Computed values

amorphous titanium hafnium yttrium oxide (Hf/(Ti+Hf+Y) = 0.32, Y/(Ti+Hf+Y) = 0.24) / r2SCAN+rVV10 (remark: a learned potential made the glass) / density 6.165 g/cm³ / Young's modulus 127 GPa / mean coordination of the cations 6.12 / mean bond length 2.092 Å / formation energy -3.59 eV/atom
amorphous tantalum hafnium aluminum oxide (Hf/(Ta+Hf+Al) = 0.33, Al/(Ta+Hf+Al) = 0.22) / r2SCAN with HSE06's shift (remark: a learned potential made the glass) / computed Tauc gap 4.86 eV / refractive index at 633 nm 2.014
a-Ge-As-Se-Te (28 at.% As, 16 at.% Se and 15 at.% Te, balance Ge) / r2SCAN+rVV10 (remark: a learned potential made the glass) / density 5.081 g/cm³ / Young's modulus 35.8 GPa / mean coordination 3.09 / mean bond length 2.521 Å / formation energy 0.0322 eV/atom
a-Se-Sb-Ge-Te (18 at.% Sb, 16 at.% Ge and 11 at.% Te, balance Se) / r2SCAN with HSE06's shift (remark: a learned potential made the glass) / refractive index at 1550 nm 2.902
a-ITZO (Sn:In:Zn = 37:32:31) / DFT-r2SCAN (remark: a learned potential made the glass) / static dielectric constant 15.7
a-SiC₀.₀₈₅N₀.₆₁ (2.618 g/cm3) / r2SCAN+rVV10 (remark: a learned potential made the glass) / Young's modulus 173 GPa / mean coordination 3.63 / mean bond length 1.965 Å / formation energy -0.484 eV/atom / pressure -4.0 GPa
a-Te-Ge-Se (23 at.% Ge and 7.7 at.% Se, balance Te) / r2SCAN+D3 (remark: a learned potential made the glass) / formation energy 0.0503 eV/atom
amorphous zinc indium tungsten oxide (In/(Zn+In+W) = 0.35, W/(Zn+In+W) = 0.11) / r2SCAN with HSE06's shift (remark: a learned potential made the glass) / refractive index at 633 nm 2.101
amorphous Hf68Al32 oxide / r2SCAN with HSE06's shift (remark: a learned potential made the glass) / computed Tauc gap 5.64 eV / refractive index at 633 nm 1.984
amorphous Sb48Se52 / r2SCAN+rVV10 (remark: a learned potential made the glass) / density 5.353 g/cm³ / Young's modulus 21.2 GPa / mean coordination 2.62 / mean bond length 2.686 Å / formation energy -0.139 eV/atom
a-SiON (38.9 at.% Si, 27.5 at.% O and 33.6 at.% N) / r2SCAN+rVV10 (remark: a learned potential made the glass) / density 2.822 g/cm³ / Young's modulus 177 GPa / mean coordination of the cations 3.99 / mean bond length 1.699 Å / formation energy -1.79 eV/atom
a-Se-Ge-As (28 at.% Ge and 6 at.% As, balance Se) / DFT-HSE06 (remark: a learned potential made the glass) / computed gap without tail states 2.21 eV
amorphous silicon boron titanium oxide (B/(Si+B+Ti) = 0.24, Ti/(Si+B+Ti) = 0.06) / DFT-r2SCAN (remark: a learned potential made the glass) / static dielectric constant 3.90
a-Sb-Te-Ge-Se (24 at.% Te, 17 at.% Ge and 9 at.% Se, balance Sb) / r2SCAN+rVV10 (remark: a learned potential made the glass) / density 5.818 g/cm³ / Young's modulus 29.2 GPa / mean coordination 3.00 / mean bond length 2.787 Å / formation energy 0.0527 eV/atom
amorphous yttrium tantalum titanium oxide (Ta/(Y+Ta+Ti) = 0.36, Ti/(Y+Ta+Ti) = 0.25) / r2SCAN+rVV10 (remark: a learned potential made the glass) / density 6.211 g/cm³ / Young's modulus 104 GPa / mean coordination of the cations 6.21 / mean bond length 2.124 Å / formation energy -3.43 eV/atom
a-HfZrON (23.5 at.% Hf, 11.1 at.% Zr, 58.3 at.% O and 7.2 at.% N) / r2SCAN with HSE06's shift (remark: a learned potential made the glass) / computed Tauc gap 3.96 eV / refractive index at 633 nm 2.225